DFT results

formula; symmetry; system; method; remark; result
orthorhombic BaCd2; #74; r2SCAN-relaxed structure, a < b < c; r²SCAN+SOC; -; "product of bulk resistivity and electron mean free path for current along a, with constant mean free path 27.1 ×10⁻¹⁶ Ω m²; resistivity–mean free path product for transport along b, constant-λ approximation 34.1 ×10⁻¹⁶ Ω m²; ρ₀λ product along c (constant mean free path approximation) 34.1 ×10⁻¹⁶ Ω m²; resistivity × mean free path (constant MFP, based on direction-averaged conductivity) 31.4 ×10⁻¹⁶ Ω m²"
CrB-type SrSi; #63; r2SCAN cell and atomic positions, with b > a > c; HSE06; -; "product of bulk resistivity and electron mean free path for current along a, with constant mean free path 52.7 ×10⁻¹⁶ Ω m²; resistivity–mean free path product for transport along b, constant-λ approximation 96.3 ×10⁻¹⁶ Ω m²; ρ₀λ product along c (constant mean free path approximation) 30.7 ×10⁻¹⁶ Ω m²; resistivity × mean free path (constant MFP, based on direction-averaged conductivity) 48.5 ×10⁻¹⁶ Ω m²"
RbAgF3; I4/mcm; r2SCAN structure; r²SCAN+SOC; -; "product of bulk resistivity and electron mean free path for current along a, with constant mean free path 43.0 ×10⁻¹⁶ Ω m²; ρ₀λ product along c (constant mean free path approximation) 22.8 ×10⁻¹⁶ Ω m²; resistivity × mean free path (constant MFP, based on direction-averaged conductivity) 33.2 ×10⁻¹⁶ Ω m²"
tetragonal SrCu2Sb2; #129; structure optimized with r2SCAN; PBEsol; -; "product of bulk resistivity and electron mean free path for current along a, with constant mean free path 15.0 ×10⁻¹⁶ Ω m²; ρ₀λ product along c (constant mean free path approximation) 47.6 ×10⁻¹⁶ Ω m²; resistivity × mean free path (constant MFP, based on direction-averaged conductivity) 19.5 ×10⁻¹⁶ Ω m²"
cubic ZrSb; #198; structure optimized with r2SCAN; HSE06; -; ρλ at constant λ 18.9 ×10⁻¹⁶ Ω m²
cubic Sc4Ir7Si6; #229; structure optimized with r2SCAN; HSE06; -; ρλ at constant λ 25.4 ×10⁻¹⁶ Ω m²
monoclinic La3RuI3; #11; r²SCAN meta-GGA geometry, axes labelled c, a, b from longest to shortest; r²SCAN+SOC; "without dispersion, so weakly bound layers or chains may lie too far apart; its Fermi surface is small, so slight doping could change this greatly; it has a gap, or nearly one, in some functional, so may be no metal"; resistivity × mean free path (constant MFP, based on direction-averaged conductivity) 226 ×10⁻¹⁶ Ω m²
cubic Li3Pd; #225; structure optimized with r2SCAN; LAK; -; ρλ at constant λ 13.3 ×10⁻¹⁶ Ω m²
Cu2Cd Laves phase; #194; -; LAK; not checked against measurements; "product of bulk resistivity and electron mean free path for current along a, with constant mean free path 9.08 ×10⁻¹⁶ Ω m²; ρ₀λ product along c (constant mean free path approximation) 11.0 ×10⁻¹⁶ Ω m²; ρλ averaged over directions at constant λ 9.65 ×10⁻¹⁶ Ω m²"
MAX-phase V2GeC; -; structure optimized with r2SCAN; HSE06; -; "product of bulk resistivity and electron mean free path for current along a, with constant mean free path 16.5 ×10⁻¹⁶ Ω m²; ρ₀λ product along c (constant mean free path approximation) 13.5 ×10⁻¹⁶ Ω m²; resistivity × mean free path (constant MFP, based on direction-averaged conductivity) 15.4 ×10⁻¹⁶ Ω m²"
orthorhombic ZrBi; #63; r2SCAN-relaxed structure, a < b < c; r²SCAN+SOC; -; "product of bulk resistivity and electron mean free path for current along a, with constant mean free path 29.6 ×10⁻¹⁶ Ω m²; resistivity–mean free path product for transport along b, constant-λ approximation 46.0 ×10⁻¹⁶ Ω m²; ρ₀λ product along c (constant mean free path approximation) 41.7 ×10⁻¹⁶ Ω m²; resistivity × mean free path (constant MFP, based on direction-averaged conductivity) 37.8 ×10⁻¹⁶ Ω m²"
Li2AuIn; F-43m; r2SCAN structure; r2SCAN; -; ρλ at constant λ 9.84 ×10⁻¹⁶ Ω m²
LuSi; Cmcm; -; r²SCAN+SOC; not checked against measurements; "product of bulk resistivity and electron mean free path for current along a, with constant mean free path 45.7 ×10⁻¹⁶ Ω m²; resistivity–mean free path product for transport along b, constant-λ approximation 31.2 ×10⁻¹⁶ Ω m²; ρ₀λ product along c (constant mean free path approximation) 7.48 ×10⁻¹⁶ Ω m²; ρλ averaged over directions at constant λ 16.0 ×10⁻¹⁶ Ω m²"
AlB2-type LuB2; -; structure optimized with r2SCAN; HSE06; -; "product of bulk resistivity and electron mean free path for current along a, with constant mean free path 11.3 ×10⁻¹⁶ Ω m²; ρ₀λ product along c (constant mean free path approximation) 12.9 ×10⁻¹⁶ Ω m²; resistivity × mean free path (constant MFP, based on direction-averaged conductivity) 11.8 ×10⁻¹⁶ Ω m²"
hexagonal Zr5Al4; #193; structure optimized with r2SCAN; HSE06; -; "product of bulk resistivity and electron mean free path for current along a, with constant mean free path 29.7 ×10⁻¹⁶ Ω m²; ρ₀λ product along c (constant mean free path approximation) 12.8 ×10⁻¹⁶ Ω m²; resistivity × mean free path (constant MFP, based on direction-averaged conductivity) 20.6 ×10⁻¹⁶ Ω m²"
BaAg; Pnma; r2SCAN structure, axes b < c < a; r2SCAN; -; "product of bulk resistivity and electron mean free path for current along a, with constant mean free path 31.4 ×10⁻¹⁶ Ω m²; resistivity–mean free path product for transport along b, constant-λ approximation 24.6 ×10⁻¹⁶ Ω m²; ρ₀λ product along c (constant mean free path approximation) 31.4 ×10⁻¹⁶ Ω m²; resistivity × mean free path (constant MFP, based on direction-averaged conductivity) 28.8 ×10⁻¹⁶ Ω m²"
InNbS2; P-6m2; r2SCAN structure; r2SCAN; -; "product of bulk resistivity and electron mean free path for current along a, with constant mean free path 22.5 ×10⁻¹⁶ Ω m²; ρ₀λ product along c (constant mean free path approximation) 37.6 ×10⁻¹⁶ Ω m²; resistivity × mean free path (constant MFP, based on direction-averaged conductivity) 26.0 ×10⁻¹⁶ Ω m²"
Re3Ge7; Cmcm; r2SCAN structure, axes a < b < c; PBEsol; -; "product of bulk resistivity and electron mean free path for current along a, with constant mean free path 39.6 ×10⁻¹⁶ Ω m²; resistivity–mean free path product for transport along b, constant-λ approximation 93.3 ×10⁻¹⁶ Ω m²; ρ₀λ product along c (constant mean free path approximation) 107 ×10⁻¹⁶ Ω m²; resistivity × mean free path (constant MFP, based on direction-averaged conductivity) 66.2 ×10⁻¹⁶ Ω m²"
RbAu4In6; P-6m2; r2SCAN structure; LAK; -; "product of bulk resistivity and electron mean free path for current along a, with constant mean free path 22.3 ×10⁻¹⁶ Ω m²; ρ₀λ product along c (constant mean free path approximation) 12.6 ×10⁻¹⁶ Ω m²; resistivity × mean free path (constant MFP, based on direction-averaged conductivity) 17.7 ×10⁻¹⁶ Ω m²"
Zr5ZnSn3; P63/mcm; r2SCAN structure; PBEsol; -; "product of bulk resistivity and electron mean free path for current along a, with constant mean free path 39.6 ×10⁻¹⁶ Ω m²; ρ₀λ product along c (constant mean free path approximation) 11.0 ×10⁻¹⁶ Ω m²; resistivity × mean free path (constant MFP, based on direction-averaged conductivity) 21.3 ×10⁻¹⁶ Ω m²"
cubic VRh3; #221; -; LAK; not checked against measurements; ρλ at constant λ 9.41 ×10⁻¹⁶ Ω m²
orthorhombic TiRuSi; #46; r2SCAN cell and atomic positions, with b > a > c; r2SCAN; -; "product of bulk resistivity and electron mean free path for current along a, with constant mean free path 18.8 ×10⁻¹⁶ Ω m²; resistivity–mean free path product for transport along b, constant-λ approximation 68.0 ×10⁻¹⁶ Ω m²; ρ₀λ product along c (constant mean free path approximation) 54.6 ×10⁻¹⁶ Ω m²; resistivity × mean free path (constant MFP, based on direction-averaged conductivity) 34.8 ×10⁻¹⁶ Ω m²"
trigonal Ta2N; #164; structure optimized with r2SCAN; PBEsol; -; "product of bulk resistivity and electron mean free path for current along a, with constant mean free path 11.7 ×10⁻¹⁶ Ω m²; ρ₀λ product along c (constant mean free path approximation) 7.55 ×10⁻¹⁶ Ω m²; resistivity × mean free path (constant MFP, based on direction-averaged conductivity) 9.87 ×10⁻¹⁶ Ω m²"
marcasite-type CuSe2; -; r2SCAN cell and atomic positions, with b > a > c; LAK; -; "product of bulk resistivity and electron mean free path for current along a, with constant mean free path 11.2 ×10⁻¹⁶ Ω m²; resistivity–mean free path product for transport along b, constant-λ approximation 16.0 ×10⁻¹⁶ Ω m²; ρ₀λ product along c (constant mean free path approximation) 14.7 ×10⁻¹⁶ Ω m²; resistivity × mean free path (constant MFP, based on direction-averaged conductivity) 13.6 ×10⁻¹⁶ Ω m²"
tetragonal Nb5Pd4As4; #87; structure optimized with r2SCAN; PBEsol; -; "product of bulk resistivity and electron mean free path for current along a, with constant mean free path 27.7 ×10⁻¹⁶ Ω m²; ρ₀λ product along c (constant mean free path approximation) 21.3 ×10⁻¹⁶ Ω m²; resistivity × mean free path (constant MFP, based on direction-averaged conductivity) 25.2 ×10⁻¹⁶ Ω m²"
cubic LiMgAuSn; #216; structure optimized with r2SCAN; PBEsol; the lattice has imaginary phonons at 295 K in one or more functionals; ρλ at constant λ 25.4 ×10⁻¹⁶ Ω m²
monoclinic CoGe; C2/m; r2SCAN structure, axes b < c < a; HSE06; -; resistivity × mean free path (constant MFP, based on direction-averaged conductivity) 12.2 ×10⁻¹⁶ Ω m²
Heusler LiAg2In; -; structure optimized with r2SCAN; LAK; -; ρλ at constant λ 9.47 ×10⁻¹⁶ Ω m²
tetragonal Pt5ZnP; #123; structure optimized with r2SCAN; PBEsol; -; "product of bulk resistivity and electron mean free path for current along a, with constant mean free path 14.8 ×10⁻¹⁶ Ω m²; ρ₀λ product along c (constant mean free path approximation) 14.5 ×10⁻¹⁶ Ω m²; resistivity × mean free path (constant MFP, based on direction-averaged conductivity) 14.7 ×10⁻¹⁶ Ω m²"
monoclinic ScRe2O6; #14; r2SCAN-relaxed structure, b < c < a; r²SCAN+SOC; -; resistivity × mean free path (constant MFP, based on direction-averaged conductivity) 29.5 ×10⁻¹⁶ Ω m²
orthorhombic CaAg2; #74; r2SCAN-relaxed structure, a < b < c; LAK; -; "product of bulk resistivity and electron mean free path for current along a, with constant mean free path 12.0 ×10⁻¹⁶ Ω m²; resistivity–mean free path product for transport along b, constant-λ approximation 19.3 ×10⁻¹⁶ Ω m²; ρ₀λ product along c (constant mean free path approximation) 15.8 ×10⁻¹⁶ Ω m²; resistivity × mean free path (constant MFP, based on direction-averaged conductivity) 15.1 ×10⁻¹⁶ Ω m²"
tetragonal TiGeSb; #129; structure optimized with r2SCAN; HSE06; -; "product of bulk resistivity and electron mean free path for current along a, with constant mean free path 12.6 ×10⁻¹⁶ Ω m²; ρ₀λ product along c (constant mean free path approximation) 51.1 ×10⁻¹⁶ Ω m²; resistivity × mean free path (constant MFP, based on direction-averaged conductivity) 16.8 ×10⁻¹⁶ Ω m²"